DFT results

When MoO₂F₂ adsorbed on the Mo(110) surface precovered with 10.7 × 10^14 O atoms/cm² (1.12 nm² cell) is calculated with rev-vdW-DF2 (remark: this method missed its lab check on clean surfaces; the layer rearranges into a higher form than its reference, and a lower one may exist; it may split as it lands; the layer has a lower arrangement that the search missed), the change in adsorbate binding energy from the clean surface (positive = weakened, negative = strengthened) is 1.54 eV. We ran RPBE//rev-vdW-DF2 on CH₃CH₂OH adsorbed on Ru(0001) precovered with 2,3-dimethylbutadiene at 1.3 molecules per nm² (1.59 nm² cell, dmbd: 2,3-dimethylbutadiene) (remark: the same calculation in rev-vdW-DF2 missed its lab check on clean surfaces; the clean surface's cell may differ in width) and found that its change in adsorbate binding energy from the clean surface (positive = weakened, negative = strengthened) is 0.14 eV. When SiCl4 adsorbed on Si-terminated C54-TiSi2(111) precovered with 3.3 (Cp) per nm² (1.82 nm² cell) is calculated with RPBE//rev-vdW-DF2 (remark: the same calculation in rev-vdW-DF2 missed its lab check on clean surfaces; the clean surface's cell may differ in width), the change in adsorbate binding energy from the clean surface (positive = weakened, negative = strengthened) is 0.14 eV. We ran rev-vdW-DF2 on NO adsorbed on Ir(111) precovered with 2.5 Me-amd per nm² (1.61 nm² cell, Me-amd: N,N'-dimethylacetamidinate) (remark: this method missed its lab check on clean surfaces; the clean surface's cell may differ in width) and found that its change in adsorbate binding energy from the clean surface (positive = weakened, negative = strengthened) is -0.26 eV. We ran optB88-vdW//rev-vdW-DF2 on CoCp2 adsorbed on Co/Si-terminated CoSi(100) precovered with 10.2 H per nm² (1.56 nm² cell) (remark: the same calculation in rev-vdW-DF2 missed its lab check on clean surfaces; includes a transfer of charge that depends on the cell, and is probably overstated; it binds differently on the clean surface) and found that its change in adsorbate binding energy from the clean surface (positive = weakened, negative = strengthened) is 0.08 eV. When SiH3CH3 adsorbed on Si-terminated MnP-type RhSi(011) (axes b < a < c) precovered with 4.4 PF3 per nm² (1.58 nm² cell) is calculated with optB88-vdW//rev-vdW-DF2 (remark: the same calculation in rev-vdW-DF2 missed its lab check on clean surfaces; it binds differently on the clean surface), the change in adsorbate binding energy from the clean surface (positive = weakened, negative = strengthened) is 0.04 eV. When Si3H8 adsorbed on Si-terminated NbSi2(10-12) precovered with 13.7 Si per nm² (1.53 nm² cell) is calculated with r2SCAN+rVV10//rev-vdW-DF2 (remark: the same calculation in rev-vdW-DF2 missed its lab check on clean surfaces; an adsorbed state may be short-lived; it may split as it lands; the layer has a lower arrangement that the search missed; it binds differently on the clean surface), the change in adsorbate binding energy from the clean surface (positive = weakened, negative = strengthened) is 1.04 eV. We ran rev-vdW-DF2 on Si2H6 adsorbed on Ru/Si-terminated CsCl-type RuSi(110) precovered with 12.3 F per nm² (0.97 nm² cell) (remark: this method missed its lab check on clean surfaces; the surface itself rearranges; the layer rearranges into a lower form than its reference; an adsorbed state may be short-lived; it may split as it lands; an adsorbate has partly split; the layer has a lower arrangement that the search missed; may include a further rebuilding of the surface; it binds differently on the clean surface) and found that its change in adsorbate binding energy from the clean surface (positive = weakened, negative = strengthened) is 2.38 eV. We ran RPBE//rev-vdW-DF2 on adsorbed O₂ on Rh(111) bearing 1.3 preadsorbed 1,1,1,5,5,5-hexafluoroacetylacetonate (hfac) groups per nm² (1.57 nm² cell, hfac: hexafluoroacetylacetonate) (remark: the same calculation in rev-vdW-DF2 missed its lab check on clean surfaces; an adsorbed state may be short-lived; the clean surface's cell may differ in width) and found that its change in adsorbate binding energy from the clean surface (positive = weakened, negative = strengthened) is 0.06 eV. When SiHCl3 adsorbed on Si-terminated Mo3Si(110) precovered with 16.3 O per nm² (1.35 nm² cell) is calculated with r2SCAN+rVV10//rev-vdW-DF2 (remark: the same calculation in rev-vdW-DF2 missed its lab check on clean surfaces; the surface itself rearranges; the layer rearranges into a lower form than its reference; the search may have missed a lower arrangement of the layer; may include a further rebuilding of the surface; it binds differently on the clean surface), the change in adsorbate binding energy from the clean surface (positive = weakened, negative = strengthened) is 0.06 eV. When SiH2I adsorbed on Si-terminated tetragonal MoSi2(112) precovered with 1.8 C6H6 per nm² (1.65 nm² cell) is calculated with rev-vdW-DF2 (remark: this method missed its lab check on clean surfaces; the clean surface's cell may differ in width), the change in adsorbate binding energy from the clean surface (positive = weakened, negative = strengthened) is 0.01 eV. We ran RPBE//rev-vdW-DF2 on SiHCl₂ adsorbed on a Ni/Si-terminated NiSi(111) slab already carrying 1.3 iPr-amd per nm² (1.54 nm² cell, iPr-amd: N,N'-diisopropylacetamidinate) (remark: the same calculation in rev-vdW-DF2 missed its lab check on clean surfaces; the clean surface's cell may differ in width) and found that its change in adsorbate binding energy from the clean surface (positive = weakened, negative = strengthened) is 0.65 eV. When SiH4 adsorbed on Ni-terminated δ-Ni2Si(100) (axes b < a < c) precovered with 13.4 Si per nm² (1.05 nm² cell) is calculated with rev-vdW-DF2 (remark: this method missed its lab check on clean surfaces; it binds differently on the clean surface), the change in adsorbate binding energy from the clean surface (positive = weakened, negative = strengthened) is 1.41 eV. When SiH₃CH₃ adsorbed on Si-terminated PtSi(011) (axes b < a < c) with 7.6 F per nm² adsorbed beforehand (1.58 nm² cell) is calculated with RPBE//rev-vdW-DF2 (remark: the same calculation in rev-vdW-DF2 missed its lab check on clean surfaces; the surface itself rearranges; the layer rearranges into a lower form than its reference; it may split as it lands; the layer has a lower arrangement that the search missed; may include a further rebuilding of the surface; it binds differently on the clean surface), the change in adsorbate binding energy from the clean surface (positive = weakened, negative = strengthened) is 0.09 eV. When the SiHCl₃ adsorbate on the Si termination of TaSi₂(10-12) with an existing CH₃ adlayer (7.9 CH₃ nm⁻²) (1.53 nm² cell) is calculated with RPBE//rev-vdW-DF2 (remark: the same calculation in rev-vdW-DF2 missed its lab check on clean surfaces; the surface itself rearranges; an adsorbed state may be short-lived; the layer has a lower arrangement that the search missed), the change in adsorbate binding energy from the clean surface (positive = weakened, negative = strengthened) is -0.09 eV. When HI adsorbed on the Al-terminated (001) face of θ-CuAl₂ after hydrogen preadsorption to 19.2 atoms per nm² (1.46 nm² cell) is calculated with optB88-vdW//rev-vdW-DF2 (remark: the same calculation in rev-vdW-DF2 missed its lab check on clean surfaces; the surface itself rearranges; an adsorbed state may be short-lived), the change in adsorbate binding energy from the clean surface (positive = weakened, negative = strengthened) is 0.09 eV. When Al(CH₃)₂ adsorption on NiAl(110) terminated by both Al and Ni, bearing 3.0 preadsorbed ethylcyclopentadienyl ligands per nm² (1.64 nm² cell) is calculated with r2SCAN+rVV10//rev-vdW-DF2 (remark: the same calculation in rev-vdW-DF2 missed its lab check on clean surfaces; the clean surface's cell may differ in width), the change in adsorbate binding energy from the clean surface (positive = weakened, negative = strengthened) is 0.73 eV. When CoCp(CO)2 adsorbed on Si-terminated CoSi2(111) precovered with 3.4 (Cp) per nm² (1.49 nm² cell) is calculated with RPBE//rev-vdW-DF2 (remark: the same calculation in rev-vdW-DF2 missed its lab check on clean surfaces; the search may have missed a lower arrangement of the layer; it binds differently on the clean surface), the change in adsorbate binding energy from the clean surface (positive = weakened, negative = strengthened) is 0.38 eV. We ran optB88-vdW//rev-vdW-DF2 on AlCl₃F adsorbed on the Al-terminated Al₃Ta(110) surface pre-covered by 8.6 F nm⁻² (1.4 nm² cell) (remark: the same calculation in rev-vdW-DF2 missed its lab check on clean surfaces; the surface itself rearranges; an adsorbed state may be short-lived; it binds differently on the clean surface) and found that its change in adsorbate binding energy from the clean surface (positive = weakened, negative = strengthened) is 0.27 eV.